Computed values

revPBE gives YZnIn (space group Imma) a density of states within about 0.2 eV of the Fermi level of 0.824 states/eV per atom. LAK gives Ba<sub>2</sub>TiNbO<sub>6</sub> (space group P4/mmm) a density of states within about 0.2 eV of the Fermi level of 0.227 states/eV per atom. DFT-PBE predicts that Fe3Co3Ga2C (space group P4mm) (+1% biaxial strain in the (001) plane) has a density of states within about 0.2 eV of the Fermi level of 0.647 states/eV per atom, a spin polarisation near the Fermi level of -52.64 % and a largest spin moment on one atom of 2.479 μB. DFT-r2SCAN predicts that NiCu (space group Pm-3m) (at 12 GPa) (remark: doubtful) has a density of states within about 0.2 eV of the Fermi level of 1.122 states/eV per atom and a spin polarisation near the Fermi level of -71.87 %. r2SCAN+SOC predicts that Pb3Si5 (space group Pmm2) has a density of states within about 0.2 eV of the Fermi level of 0.216 states/eV per atom. DFT-PBEsol predicts that a sheet of Ti2S3Se has a density of states within about 0.2 eV of the Fermi level of 0.188 states/eV per atom. r2SCAN+rVV10 gives a 2D form of NbWTe4 a density of states within about 0.2 eV of the Fermi level of 0.601 states/eV per atom. rev-vdW-DF2 gives In<sub>2</sub>B<sub>3</sub>P<sub>5</sub> (space group Fmm2) (under 0.5 GPa pressure) a density of states within about 0.2 eV of the Fermi level of 0.081 states/eV per atom. DFT-r2SCAN predicts that GaBPAs (space group P3m1) ((0001) biaxial strain, ε = -1.6%) has a density of states within about 0.2 eV of the Fermi level of 0.056 states/eV per atom, an energy relative to the unstrained cell of 6.598 meV/atom and a mean in-plane stress, positive in tension of -3.902 GPa. DFT-PBE gives NbSiC<sub>2</sub> (space group P3m1) (at the lattice parameters of TiSiC<sub>2</sub>) a density of states within about 0.2 eV of the Fermi level of 0.319 states/eV per atom. DFT-PBEsol gives La<sub>2</sub>RuAlO<sub>6</sub> (space group Fm-3m) a density of states within about 0.2 eV of the Fermi level of 0.403 states/eV per atom and a spin polarisation near the Fermi level of -26.17 %. revTPSS predicts that In<sub>2</sub>PbP<sub>2</sub> (space group Cmcm) (+1.6% uniaxial deformation along [100]) (remark: doubtful: the k-mesh, or the interpolation on it, may be too coarse) has a density of states within about 0.2 eV of the Fermi level of 0.307 states/eV per atom. DFT (LDA) predicts that BiTaS<sub>4</sub> (space group P-6m2) has a density of states within about 0.2 eV of the Fermi level of 0.753 states/eV per atom. DFT-r2SCAN gives IrPdSi<sub>2</sub> (space group Pmn2<sub>1</sub>) (under biaxial strain of +3% in the (001) plane, other dimensions fixed) a density of states within about 0.2 eV of the Fermi level of 0.166 states/eV per atom, an energy relative to the unstrained cell of 34.81 meV/atom and a mean in-plane stress, positive in tension of 11.90 GPa. DFT-r2SCAN gives InBSb2 (space group P-4m2) (-2% biaxial strain in the (001) plane) a density of states within about 0.2 eV of the Fermi level of 0.088 states/eV per atom, an energy relative to the unstrained cell of 6.799 meV/atom and a mean in-plane stress, positive in tension of -2.122 GPa. r2SCAN+D3(BJ) gives AlB3N3Sb (space group Pmm2) (remark: doubtful) a density of states within about 0.2 eV of the Fermi level of 0.170 states/eV per atom.